Computed values

bare RuAl(110), surface Ru atom (bonded to 6 Al and 4 Ru, and to W and Cl of the adsorbate; 0.2 Å above the adsorbate-free surface's top heavy atom; one of 2 alike) beside reacted WCl5 (split into Cl3W (on Al and Ru) and 2 × Cl (on Al and Ru)), coverage 1.00 per nm² by RPBE ΔSCF on r2SCAN+rVV10 geometries (remark: its lab check passed, but had no case like this; its calibration, in a metal, may not carry over; other products may be lower) => Ru 3d5/2 XPS peak position on a Fermi-referenced binding-energy scale calibrated with one measured line 279.48 eV
bare Ru(0001), surface Ru atom (bonded to H and 9 Ru, and to S of the adsorbate; 0.1 Å above the adsorbate-free surface's top heavy atom) beside reacted PhSH (split into C6H5S (on Ru) and H (on Ru)), coverage 0.99 per nm² by RPBE ΔSCF on r2SCAN+rVV10 geometries (remark: its lab check passed, but had no case like this; other products may be lower) => Ru 3d5/2 XPS peak position on a Fermi-referenced binding-energy scale calibrated with one measured line 279.79 eV, Ru 3d5/2 binding energy shift relative to the substrate peak -0.20 eV
O-covered Mo(110) (0.50 ML, threefold sites, 2×1), Ru atom (bonded to 6 C, and to 2 O and Mo of the surface) of intact adsorbed (benzene)(1,3-cyclohexadiene)ruthenium, coverage 0.89 per nm² by r2SCAN ΔSCF on r2SCAN+rVV10 geometries (remark: its lab check passed, but had no case like this; partly dissociated, with a bond stretched by over 18%; its calibration, in a metal, may not carry over; at best metastable, as a reacted form is lower; less sure for a transition metal in a compound) => Ru 3d5/2 XPS peak position on a Fermi-referenced binding-energy scale calibrated with one measured line 279.83 eV